DFT results

When a neutral Sn antisite on the Rh site in RhPtPdSn in Pmmm, #47 (32-atom supercell) is calculated with N12, the density of states within about 0.4 eV of the Fermi level is 0.614 states/eV per atom. When a neutral vacancy on the Ni sublattice (site 1 of 5) in CrNi$_{14}$Cu in P4/mmm, #123 (32-atom supercell) is calculated with r2SCAN, the density of states within about 0.4 eV of the Fermi level is 1.163 states/eV per atom, the spin polarisation near the Fermi level is -46.83 %, the net spin moment of the cell is 22.35 μB and the largest spin moment on one atom is 2.556 μB. When a Pt-for-Ni substitution in MoNi$_{2}$ in P6/mmm, #191 (1/24 substitution) is calculated with HSE06, the density of states within about 0.4 eV of the Fermi level is 0.622 states/eV per atom. When a Sb-for-As substitution in In$_{5}$N$_{2}$PAs$_{2}$ in Cm, #8 (1/6 substitution) is calculated with r²SCAN+SOC, the density of states within about 0.4 eV of the Fermi level is 0.041 states/eV per atom.